Computed values

| crystal | space group | case | theory | result |
|---|---|---|---|---|
| tetragonal MnRh5In4 (101) | No. 123 | thickness t = 9.3 Å | r2SCAN | mean density of states in a window of roughly ±0.2 eV centred on E_F 0.462 states/eV per atom; degree of spin polarisation around E_F 9.39 %; maximum site-projected spin moment 4.095 μ_B |
| orthorhombic Hf3RhCo2 (100) | No. 65 | thickness t = 6.7 Å | PBEsol | mean density of states in a window of roughly ±0.2 eV centred on E_F 0.648 states/eV per atom |
| LaO2 | P-1 | - | r2SCAN | mean density of states in a window of roughly ±0.2 eV centred on E_F 0.774 states/eV per atom |
| orthorhombic Ir3Zn (100) | No. 44 | thickness t = 8.2 Å | LDA | mean density of states in a window of roughly ±0.2 eV centred on E_F 0.958 states/eV per atom |